compound  symmetry  functional  calculated QP gap Eg (G₀W₀, no e–h interaction) [eV]
SrHgSb2O7  P4_122  G0W0@r²SCAN, before the exciton  2.56
Ge3SiO8  Cmmm  G0W0@r²SCAN, before the exciton  5.28
KTlBr4  I41/a  G0W0@r²SCAN, before the exciton  3.82
HgGaF5  C2/c  G0W0@r²SCAN, before the exciton  6.01